## monoclinic HfO2, O vacancy adjacent to a La-for-Hf substitution, O site type: 3 × Hf at mean 2.08 Å, spin polarization 1 μB at q = +2 and 0 μB at q = +1
HISS results
remark: the host also self-traps holes; such values missed their lab check
vertical absorption energy for exciting a valence band electron to the defect at charge +2: 2.19 eV